BaIn2Mg2Sr2 in R-3m, No. 166 / PBEsol / formation energy: -0.28 eV per atom
Al5As3InP3 in P3m1, No. 156 / PET-OMAD-S (machine-learned potential) / formation energy: -0.26 eV per atom
SrAuIn in Pnma / HSE06 (remark: doubtful: it includes the strain energy of another functional's geometry) / formation energy: -0.67 eV per atom
MgNiO3 in R-3, No. 148 / RPA@r2SCAN / formation energy: -1.66 eV per atom
BiLuO4 in P2/c, No. 13 / r2SCAN (remark: doubtful: it includes the strain energy of another functional's geometry) / formation energy: -2.21 eV per atom
Cu8Ge in I4/mmm, No. 139 / LDA (remark: doubtful: it includes the strain energy of another functional's geometry) / formation energy: 0.00 eV per atom
CrO4U in P21/c, No. 14 / r2SCAN (remark: doubtful: it includes the strain energy of another functional's geometry) / formation energy: -3.07 eV per atom
SrGa2Al in Pnma / PET-MAD-S 1.6 (machine-learned potential) / formation energy: -0.49 eV per atom
LiH4PCO3 in P21/c / r2SCAN+rVV10 / formation energy: -1.36 eV per atom
Y6P5As in C2/m / HSE06 (remark: doubtful: it includes the strain energy of another functional's geometry) / formation energy: -1.86 eV per atom
AlGaTe5 in I-4, No. 82 / PET-OMat-S (machine-learned potential) / formation energy: -0.29 eV per atom
BeSe2TeZn2 in Cm, No. 8 / PET-OMAD-S+D3(BJ) (machine-learned potential) / formation energy: -0.50 eV per atom